DFT results

At the DFT-r2SCAN level, CaRu2S5O (#8) (+1% uniaxial deformation along [100]) shows a d_max from Ca to its first coordination shell of 2.231 Å and an average transverse strain of -0.359 %.
According to DFT-r2SCAN, Pb3WO6 (#225) (P = 3 GPa) has an average electron effective mass of 0.39 m₀.
At the optB88-vdW level, Ta2ReS4Se2 (#156) shows a density of electronic states g(E) within roughly 0.2 eV on either side of the Fermi level of 0.794 states/eV per atom, a spin polarization ratio near the Fermi energy of 3.83 % and a maximum site-projected spin moment of 0.233 μ_B.
According to DFT-r2SCAN, Hf2Pd2GaBi (P-4m2) has a compression modulus of 131 GPa.
According to DFT-r2SCAN, Pb6CdS7 (#139) ((001) biaxial strain, ε = +1%) has a ΔE vs. the undeformed cell of 1.981 meV per atom and an average in-plane normal stress (+ tensile, − compressive) of 1.282 GPa.
According to vdW-DF-C09, CoAlSi (Pnma) has a density of electronic states g(E) within roughly 0.4 eV on either side of the Fermi level of 0.454 states/eV per atom.
According to HSE12, ordered Cs0.25Rb0.75GdTe2 (#166) has an average electron effective mass of 0.46 m₀.
According to DFT-r2SCAN, YFeIn5 (#123) has a formation enthalpy of -0.28 eV per atom.
According to r²SCAN+D3(BJ), C2H4O2SSe (#7) has an average electron effective mass of 1.01 m₀.
According to DFT-r2SCAN, Ta6FeP2 (#189) (remark: without LO-TO splitting) has a highest Γ-point phonon frequency of 359 cm-1.
At the rev-vdW-DF2 level, SnPtO4 (Cmmm) (+0.75% biaxial strain in the (100) plane) shows a ΔE vs. the undeformed cell of 1.921 meV per atom and an average in-plane normal stress (+ tensile, − compressive) of 3.848 GPa.
At the DFT-HSE06 level, MgGaAlSe2STe (#1) shows a volume of 26.4 Å³ per atom.
According to DFT-r2SCAN, BaTiAs2 (#63) has a volume of 26.5 Å³ per atom.
According to DFT-r2SCAN, Li8TeSe3O16 (#3) has a volume of 9.9 Å³ per atom.
At the PET-OMAD-S (machine-learned potential) level, Ag2CdSnSTe3 (Cc) shows a formation enthalpy of -0.18 eV per atom.
At the DFT-PBEsol level, wurtzite GeC (P63mc) shows an energy relative to the R3m phase of 2.06 meV per atom.
At the PET-MAD-S 1.6+D3(BJ) (machine-learned potential) level, Na2MgSnS4 (#121) shows a formation enthalpy of -1.22 eV per atom.
At the r²SCAN+rVV10 level, NbPt2Se4Te2 (#8) (under uniaxial strain of +1% in the [010] direction, other dimensions fixed) shows a density of electronic states g(E) within roughly 0.2 eV on either side of the Fermi level of 0.470 states/eV per atom, a ΔE vs. the undeformed cell of 0.866 meV per atom and a σ (uniaxial, tension positive) of 1.219 GPa.
At the MACE-MPA-0 (machine-learned potential) level, CuAu5In2 (#25) ((010) biaxial strain, ε = +1%) shows a ΔE vs. the undeformed cell of 0.729 meV per atom and an average in-plane normal stress (+ tensile, − compressive) of 0.638 GPa.
At the PBEsol+D3(BJ) level, C4S6 (#14) (remark: doubtful) shows an average electron effective mass of 1.60 m₀.
At the MS-PBEl level, Al4NAs2Sb (#160) (remark: doubtful: differences from other cells or methods may come from unequal k-meshes, smearings or other settings) shows a density of electronic states g(E) within roughly 0.2 eV on either side of the Fermi level of 0.093 states/eV per atom.
At the DFT-HSE06 level, FeNi2Ga (#123) (P = 7.5 GPa) shows a calculated energy gap of 0.00 eV.
At the SCAN level, ZnIn2SnSb4 (#38) (remark: doubtful: it includes the strain energy of another functional's geometry) shows a total-energy difference E − E(ordered I-42m) of 11.70 meV per atom.
At the DFT-HSE06 level, Cu2In3Sb2 (#12) shows a formation enthalpy of 0.05 eV per atom.